When bulk Janus 3R-MoSeS is calculated with r2SCAN+rVV10, the mean atomic volume is 19.2 Å³/atom.
We ran r²SCAN on Ni₂Pd₄Pt₃ in I4/mmm and found that its magnetization M is 0.52 μB/atom.